When the nearest metal to an H on metal at an O vacancy holding one H (charge +1) in amorphous In-Ga-Zn-O (In:Ga:Zn = 1:3:6) is calculated with LAK ΔSCF on r²SCAN geometries (remark: not checked against measurements; a learned potential made the glass; without the cell's charged background, about 0.2 eV higher per unit of positive charge; some sites include a lasting rearrangement of the glass), the mean Ga 2p core-level binding-energy shift over 8 Ga sites (relative to the Ga mean in the defect-free film) is 0.20 eV, the lowest shift in Ga 2p core-electron binding energy (ΔCEBE) among 8 gallium sites, measured from the gallium mean in the defect-free film is -0.20 eV and the shift in Ga 2p core-electron binding energy (ΔCEBE) from the Ga average of the film without defects, maximum of 8 gallium sites is 0.48 eV.

We ran r²SCAN on r²SCAN+rVV10 geometries on a C atom (bonded to H and 2 C, and to Rh of the surface; one of 6 alike) of intact adsorbed benzene on adsorbate-free Rh(111) (adsorbate coverage of 1.01 per nm²) and found that its Bader atomic charge q(C) in the electronic ground state is -0.10 e, its Bader charge on C in the core-hole state, including the charge of the hole is -1.18 e and its Bader electrons gained by the adsorbate upon core-hole creation (overestimates the charge transfer) is 0.84.

We ran PBEsol (partly with r²SCAN force constants) + T-matrix and Boltzmann transport on a Fe-for-C substitution in 3C-silicon carbide (F4̄3m) (q = 0, Fe displaced into an interstitial–vacancy-like geometry, n_def = 1 × 10²⁰ cm⁻³) (remark: the same calculation in r2SCAN missed its lab check; from a small supercell, whose images affect the defect strongly; rough, as a distortion around the defect is nearly unstable) and found that its average phonon-defect relaxation rate 1/τ at 2 THz, mass mismatch only is 0.21 ns⁻¹, its average phonon-defect relaxation rate 1/τ at 3 THz, mass mismatch only is 1.3 ns⁻¹, its average phonon-defect relaxation rate 1/τ at 4 THz, mass mismatch only is 5.8 ns⁻¹, its average phonon-defect relaxation rate 1/τ at 6 THz, mass mismatch only is 82 ns⁻¹, its average phonon-defect relaxation rate 1/τ at 8 THz, mass mismatch only is 94 ns⁻¹ and its average phonon-defect relaxation rate 1/τ at 12 THz, mass mismatch only is 48 ns⁻¹.

When Ga on In's site in bixbyite In2O3 (Ia-3) (on the In site with 6 O neighbours at a mean 2.18 Å, net spin 1 μB at charge +1 and 0 μB at charge 0) is calculated with DD-r²SCAN, the ΔQ (+1/0) is 3.18 amu^½ Å and the maximum atomic displacement between charge states +1 and 0 is 0.24 Å.

When an O atom (bonded to 1 Ga and 2 Zn; 3.18 Å from the defect) at an O vacancy (charge 0; the missing O was bonded to 1 In, 1 Ga and 2 Zn; nearest metals Zn at 1.6 Å, In at 1.9 Å, Zn at 2.3 Å, Ga at 2.5 Å and Zn at 3.2 Å) in amorphous In-Ga-Zn-O (In:Ga:Zn = 1:1:2) is calculated with HSE06 on r²SCAN geometries (remark: such values missed their lab check; a learned potential made the glass; it may ionize in a larger cell; includes a lasting rearrangement of the glass), the ¹⁷O quadrupole coupling constant (C_Q) is 6.07 MHz.

When an O atom (bonded to 2 In and 2 Zn; 3.49 Å from the defect) at interstitial H (charge -1; as a hydroxyl; nearest metals Zn at 2.2 Å, Zn at 2.3 Å, In at 2.5 Å, In at 2.6 Å and In at 2.6 Å) in a-In-Zn-O (cation ratio In:Zn = 1:3) is calculated with LAK on r²SCAN geometries (remark: such values missed their lab check; a learned potential made the glass; it may ionize in a larger cell; metals trap two of the electrons, and in HSE06 such forms are almost never as stable as charge +1; includes a lasting rearrangement of the glass), the ¹⁷O quadrupole coupling constant (C_Q) is 2.68 MHz.

When the gas-phase reaction Al(CH3CH(CH2)CH3)2Br → Al(CH3CH(CH2)CH3)Br + CH3CH(CH2)CH3 is calculated with optB88-vdW//PBE0-D3(BJ) (remark: not checked against measurements), the ΔH_298K of reaction is 303.0 kJ/mol.

When one copper atom on free-standing monolayer 1H-WS₂ with a vacancy of one tungsten and three of its sulfur neighbours (cut from the upper face) (adsorbed from above) is calculated with r²SCAN+rVV10, the net atomic charge of Cu from Bader analysis is 0.37 e, the local magnetic moment on the Cu atom from Hirshfeld partitioning is 0.03 μB, the net spin magnetization is 1 μB, the shortest Cu-S distance is 2.17 Å and the shortest Cu-W distance is 2.72 Å.

When the reaction Ru(tmm)(CO)3 → Ru(tmm)(CO)2* + CO (Ru(tmm)(CO)3 = tricarbonyl(trimethylenemethane)ruthenium) at a full inhibitor layer of ethanol (bound by EtOH + OH* → C2H5O* + H2O; 4.1 per nm²) on amorphous TiO₂ with 4.1 OH/nm² (simulation cell cross-section 1.46 nm²) is calculated with HSE06-D3(BJ)//r²SCAN+rVV10 (remark: not checked against measurements; one patch of a glass that a learned potential made), the transition-state level, with the zero of energy at the separated reactants is 1.31 eV, the E_TS − E_IS, with the adsorbed state as initial state (IS) is 2.08 eV, the change in transition-state energy due to the inhibitor (inhibited − uninhibited, most favorable site on each) is 0.51 eV, the ΔE_rxn (separated reactants → adsorbed products) is 0.58 eV and the ΔE, separated reactants → separated products is 0.78 eV.

We ran r2SCAN on the positive Frank partial dislocation in GaP (gallium phosphide) (F4̄3m) (Burgers vector b = 1/3⟨111⟩, dislocation line ∥ ⟨110⟩, stacking fault plane (111), most stable core found, periodic dipole array, core–core distance 19 Å) (remark: not checked against measurements; the cell has little or no gap, so it may not be converged) and found that its θ_min at the Ga core is 85 deg and its maximum bond angle at the Ga core is 136 deg.

We ran RPBE on rescaled r²SCAN geometries on one oxygen atom captured by a single vacancy in Ru (ruthenium) (P6₃/mmc) (O adjacent to 3 Ru) (remark: not checked against measurements) and found that its vacancy trapping energy of interstitial oxygen neglecting zero-point energy (positive when trapping is favorable) is 2.50 eV and its O–vacancy binding energy (relative to interstitial O, positive for attraction, with r2SCAN ZPE correction) is 2.53 eV.

We ran transition-state theory on r²SCAN+rVV10 on HfI4 adsorbed on a full inhibitor layer of (dimethylamino)trimethylsilane (bound by SiMe3(NMe2) + H* → SiC3H9* + C2H7N; 2.8 per nm²) on amorphous SiO2 with 4.1 OH per nm² (1.45 nm² cell, gas at 10 Pa) (remark: not checked against measurements; one patch of a glass that a learned potential made; the slab has a lower form; with estimated vibrations) and found that its common logarithm of the fraction of sites occupied by the intact molecule at equilibrium at 250 °C, disregarding reactions is -10.7.